formula  symmetry  case  functional  remark  result  lab value
Cs2NiF5  P4/mmm  -  HISS  -  longitudinal wave speed cL in a polycrystal 3.252 km/s; polycrystalline shear wave velocity 1.851 km/s; θD from elastic constants 221.9 K  -
beta′-ZnCu  -  -  WC  doubtful: the pseudopotential, basis or grid may have caused an error  highest Γ-point phonon frequency of the simulation cell 280.8 cm-1  -
Ga2Al3Bi5  I-4m2  -  HISS  -  calculated energy gap 0.00 eV  -
L21 Co2FeAl  -  (001)-plane biaxial strain: -3%  HSE06  -  magnetic moment 1.25 μ_B/atom  unstrained Co2FeAl (Heusler, Fm-3m): saturation moment per atom 1.24 μB
K2NaAs  F-43m  -  mBEEF  -  harmonic average of the effective mass of holes over crystal directions 0.543 m0  -
Mg2AsP7  P1  -  PET-OMAD-S (machine-learned potential)  without LO-TO splitting  highest Γ-point phonon frequency 465 cm-1  -
TiPt5P  P4/mmm  -  OFR2  -  formation energy -0.69 eV per atom  -
Sr2PtAl  R3m  -2% uniaxial strain along [11-20]  HSE06  -  DOS near EF (about ±0.2 eV) 0.657 states/eV per atom; Fermi-surface average of vF 5.284 10⁵ m/s; energy difference ΔE with respect to the unstrained lattice 1.445 meV per atom; σ_uniaxial (tensile > 0) -0.474 GPa  -